DFT results

compound  symmetry  functional  mean atomic volume [A^3/atom]
NbPt3S8  P-3m1, trigonal  HSE06+D3(BJ)  18.2